Calculated properties

We ran r2SCAN+SOC on substitutional sodium (14-fold site) in wolfram in Pm-3n, No. 223 (site fraction 1/32) and found that its density of states within about 0.4 eV of the Fermi level is 0.389 states/eV per atom. When a neutral Ga vacancy (4-fold site) in Ba2In5Ga3 in P-4m2 (30-atom cell) is calculated with BEEF-vdW, the density of states within about 0.4 eV of the Fermi level is 0.323 states/eV per atom. We ran HSE on the lanthanum yttrium antimonide La5YSb6 in C2/m, No. 12 and found that its density of states within about 0.4 eV of the Fermi level is 0.100 states/eV per atom. We ran r²SCAN on the W-Cr compound W4Cr5 in I4/mmm, No. 139 and found that its density of states within about 0.4 eV of the Fermi level is 0.633 states/eV per atom. We ran GGA-PBEsol on substitutional cadmium on the copper site (site 1 of 4) in Pt-Pd-Cu compound Pt4PdCu7 in P-3m1, No. 164 (3.57% Cd doping) and found that its density of states within about 0.4 eV of the Fermi level is 0.412 states/eV per atom. When substitutional antimony on the silicon site (next to 6 Si) in GeSi7 in R-3m, No. 166 (site fraction 1/28) is calculated with SG4, the density of states within about 0.4 eV of the Fermi level is 0.448 states/eV per atom. When a neutral Pd vacancy in CrRhPtPd in Pm (32-atom cell) is calculated with r²SCAN, the density of states within about 0.4 eV of the Fermi level is 0.832 states/eV per atom, the net spin moment of the cell is 0.026 μB and the largest spin moment on one atom is 2.848 μB. We ran r²SCAN on the Ta-Ni compound TaNi7 in P-6m2, No. 187 and found that its density of states within about 0.4 eV of the Fermi level is 1.411 states/eV per atom. We ran GGA-PBEsol on substitutional calcium on the magnesium site in Mg-Y-Au-Al compound Mg3Y3Au2Al in P31m, No. 157 (site fraction 1/9) and found that its density of states within about 0.4 eV of the Fermi level is 0.644 states/eV per atom. We ran HSE on substitutional aluminum on the silicon site (6-fold site) in scandium silicide Sc3Si5 in P31m, No. 157 (site fraction 1/15) and found that its density of states within about 0.4 eV of the Fermi level is 0.282 states/eV per atom. When the Hf-Ag-Pd-Cu compound Hf4AgPd3Cu4 in I4mm, No. 107 is calculated with GGA-PBEsol, the density of states within about 0.4 eV of the Fermi level is 0.417 states/eV per atom, the shear modulus (Hill average) is 54.16 GPa, the Young's modulus (Hill average) is 146.2 GPa, the highest zone-centre vibration of the computed cell is 187.2 cm⁻¹, the energy of mixing from HfPdCu and HfAgCu in the P4/mmm structure is -14.58 meV/atom and the Poisson's ratio (Hill average) is 0.350. When substitutional gallium on the antimony site in Cu3SbSe4 in I-42m, No. 121 (site fraction 1/4) is calculated with HSE12, the density of states within about 0.4 eV of the Fermi level is 0.239 states/eV per atom. When a neutral platinum antisite on the silicon site (site 1 of 3) in yttrium platinum nickel silicide Y2PtNi3Si4 in P-4m2, No. 115 (30-atom host supercell) is calculated with GGA-PBEsol, the density of states within about 0.4 eV of the Fermi level is 0.551 states/eV per atom. We ran AM05 on the Sc-Ir-Sn compound Sc5Ir6Sn in C2/m, No. 12 and found that its density of states within about 0.4 eV of the Fermi level is 0.331 states/eV per atom. When substitutional aluminum on the germanium site (4-fold site) in lanthanum zinc tin germanide La2Zn4SnGe3 in C222, No. 21 (site fraction 1/9) is calculated with optPBE-vdW, the density of states within about 0.4 eV of the Fermi level is 0.437 states/eV per atom. When a neutral hydrogen interstitial in hafnium zirconium tantalum sulfide Hf2Zr2TaS10 in P-3m1, No. 164 (45-atom host supercell) is calculated with optB88-vdW, the density of states within about 0.4 eV of the Fermi level is 0.302 states/eV per atom. We ran BEEF-vdW on NbSi4C5 in R3m, No. 160 and found that its density of states within about 0.4 eV of the Fermi level is 0.232 states/eV per atom. When a neutral zinc vacancy (site 1 of 3) in Mg-La-Zn compound Mg3La2Zn3 in R3m, No. 160 (32-atom host supercell) is calculated with HSEsol, the density of states within about 0.4 eV of the Fermi level is 0.375 states/eV per atom. We ran HSE on the Mg-Ga compound MgGa3 in I4/mmm, No. 139 and found that its density of states within about 0.4 eV of the Fermi level is 0.316 states/eV per atom. We ran LDA on a neutral zirconium vacancy in Zr-Cr-Al compound ZrCr2Al4 in I4/mmm, No. 139 (28-atom host supercell) (remark: doubtful: the cells may differ in a second way, such as a distortion that only some of them made, so their differences needn't come from the stated change) and found that its density of states within about 0.4 eV of the Fermi level is 0.726 states/eV per atom. We ran SOGGA on Ag substituting for Cu in Pt5Cu2Ga in Pbam (1 in 8) and found that its density of states within about 0.4 eV of the Fermi level is 0.654 states/eV per atom. We ran r2SCAN+D3(BJ) on MoRh2 in Pnma and found that its density of states within about 0.4 eV of the Fermi level is 0.639 states/eV per atom. We ran TM on the Fe-Co-Pt-Ni compound Fe3Co2Pt3Ni4 in Pm, No. 6 and found that its density of states within about 0.4 eV of the Fermi level is 0.687 states/eV per atom, its spin polarisation near the Fermi level is -43.18 % and its largest spin moment on one atom is 2.968 μB. We ran optPBE-vdW on a neutral titanium vacancy (6-fold site) in titanium nickel tin antimonide Ti10NiSnSb4 in C2, No. 5 (32-atom host supercell) and found that its density of states within about 0.4 eV of the Fermi level is 1.187 states/eV per atom. We ran LAK on TiCr2 in Fd-3m and found that its density of states within about 0.4 eV of the Fermi level is 0.553 states/eV per atom. When a neutral C-on-B antisite in YRhBC in P4/nmm (32-atom cell) is calculated with HSE, the density of states within about 0.4 eV of the Fermi level is 0.291 states/eV per atom. When a neutral krypton interstitial in scandium indium nitride Sc6In2N in Fm-3m, No. 225 (36-atom host supercell) is calculated with BEEF-vdW, the density of states within about 0.4 eV of the Fermi level is 0.841 states/eV per atom. We ran r2SCAN+rVV10 on substitutional ruthenium on the iridium site in titanium iridium oxide Ti3IrO in Cmcm, No. 63 (site fraction 1/6) and found that its density of states within about 0.4 eV of the Fermi level is 0.614 states/eV per atom. We ran HSE on a neutral arsenic vacancy (site 1 of 2) in La4BiAs2Se in P2/m, No. 10 (32-atom host supercell) and found that its density of states within about 0.4 eV of the Fermi level is 0.326 states/eV per atom. We ran r2SCAN+SOC on substitutional copper on the gold site in In-Au-Sn compound In2Au2Sn in P-3m1, No. 164 (site fraction 1/12) and found that its density of states within about 0.4 eV of the Fermi level is 0.405 states/eV per atom. We ran MS0 on the calcium iridium oxide Ca5Ir3O12 in P-62m, No. 189 and found that its density of states within about 0.4 eV of the Fermi level is 0.475 states/eV per atom. When substitutional gold on the manganese site in manganese aluminum in Pm-3m, No. 221 (site fraction 1/16) is calculated with GGA-PBEsol, the density of states within about 0.4 eV of the Fermi level is 0.940 states/eV per atom, the spin polarisation near the Fermi level is -72.02 %, the net spin moment of the cell is 26.38 μB and the largest spin moment on one atom is 2.298 μB.